Calculated properties

Formula & Case & Functional & Remark & ⁷¹Ga C_Q [MHz] \\
\hline
amorphous InGaZnO4 & Ga atom (bonded to 5 O; 3.86 Å from the defect) at an O vacancy (charge +2; the missing O was bonded to 1 In and 3 Zn; nearest metals Zn at 2.0 Å, In at 2.2 Å, Zn at 2.4 Å, Zn at 2.7 Å and Zn at 3.3 Å) & HSE06 on r2SCAN geometries & such values missed their lab check; a learned potential made the glass; includes a lasting rearrangement of the glass & 6.0 \\